DFT results

ZrGeO4 (zirconium germanate) (#88) / GW (G0W0@PBE) / theoretical bandgap energy: 5.78 eV
Cd4 S1 Se1 Te2 (#111), +6.75% shear strain between [001] and [100] / HSE06 / lowest ω_opt(Γ) (< 0 if imaginary): 43.06 1/cm
Mg2 S1 Se4 Te1 Zn4 (#8) / LDA / electron effective mass: 0.12 m0
LiAgGa2S4 (I-42m), +2.4% biaxial strain in the (001) plane, other dimensions held / PBEsol / lowest ω_opt(Γ) (< 0 if imaginary): 60.35 1/cm
As4 Ge1 Mg2 Si1 (#82) / r²SCAN / bulk modulus: 63 GPa
Mo1 S4 Zr1 (#6), -1.5% biaxial strain in the (001) plane / GFN1-xTB (tight binding) (remark: doubtful: it relaxed to a cell whose proportions differ from the given one's by over 8%; without LO-TO splitting) / maximum zone-center phonon frequency (no LO-TO splitting): 348 1/cm
Pt2 S5 Se1 Zr1 (#156) / LDA / formation energy from the elements: -0.90 eV atom⁻¹
C2N2 (dicyanogen) (#61), at 4 GPa / vdW-DF3-opt1 / theoretical min. direct gap: 3.605 eV
Ge1 O4 Pb1 (#14) / BEEF-vdW / elastic Debye temperature θD: 419.8 K
CuGa3As2Te2 (P-4m2), +1% biaxial strain in the (110) plane / PBEsol / volume per atom: 24.9 Å³ per atom
Al2 Mn3 Nb1 (#123) / HISS / bulk modulus: 72 GPa
NaCuHgGeSSe3 (P1), on the lattice of NaCuHgSnSSe3 / r²SCAN / average nearest-neighbor distance ⟨dNN⟩: 2.446 angstrom / mean distance d_avg of the 4 nearest atoms from the Ge site: 2.385 angstrom